Computed values

At the HSE level, a Si vacancy near the interface of SiO2 on the polar faces of 4H-SiC (model 3) (3.2 Å into the 4H-SiC from interface 1, the Si face, (0001), of 4H-SiC against SiO2, at a site bonded to 4 C) (remark: one site in one model) shows a net spin moment (charge state -1) of 3 μB, a shortest distance across the vacancy, C-C (charge state -1) of 3.30 Å and a largest Hirshfeld spin of one atom, on C (charge state -1) of 0.52 μB.